At the rev-vdW-DF2 level, the band of the bend of OH bonded to Hf and Si (the lower in wavenumber of 2 such; one mode per cell) at the reacting site before the step Hf-O-H* + GaMe3 → Hf-O-GaMe2* + CH4 (earlier: HfCl4 binds at O-H and loses Cl as HCl, then H2O replaces the grafted group's Cl with OH, releasing HCl (three times)) on α-cristobalite SiO<sub>2</sub>(101) slab bearing 4.9 single silanols (≡Si-OH) per square nanometer of surface (1.6 nm² cell) (remark: not checked against measurements; less sure, as it couples to atoms that were held) shows an infrared intensity per cell for polarization perpendicular to the surface of 27 km/mol.